Computed values

| crystal | space group | theory | theoretical band gap [eV] |
|---|---|---|---|
| Li2ZnRhF8 | No. 65 | hybrid DFT (HSE06) | 2.17 |